First-principles data

SrPtIn (space group P2₁/m) by DFT-r2SCAN -> average Bader charge of Sr 1.36 e, average Bader charge of Pt -1.57 e, average Bader charge of In 0.21 e
MnNpBr₆ (space group R3̄) by r2SCAN+U+rVV10 -> μ_0M_s 0.38 T
SrCa₂Ni₉ (space group R3̄m) by DFT-r2SCAN -> d(log moment)/d(log volume) 1.61, bulk modulus B 110 GPa
VBi (space group Pmma) by r2SCAN+rVV10 -> total spin magnetization with SOC 0.06 μB per formula unit
Tl₂NiFeF₆ (space group I4/mmm) by r2SCAN+U -> mean atomic volume 14.1 Å^3/atom
InNb₄Te₄Se₄ (space group R3m) by r2SCAN+rVV10 -> distance to the convex hull 20 meV atom⁻¹, cohesive energy (E_coh) 4.65 eV atom⁻¹, density ρ 6.35 g/cm³, formation energy with SOC -0.760 eV atom⁻¹
Ba₂ZnF₆ (space group P2₁/c) by DFT-r2SCAN -> C11 39.6 GPa, C12 31.2 GPa, C13 25.1 GPa, C22 70.9 GPa, C23 41.7 GPa, C33 74.4 GPa
Mg3CoAl3Ge2 (space group P-62m) by DFT-r2SCAN -> CIELAB lightness L* 83, CIELAB red-green coordinate a* -2, b* coordinate in CIELAB colour space -1, metric chroma C*_ab 2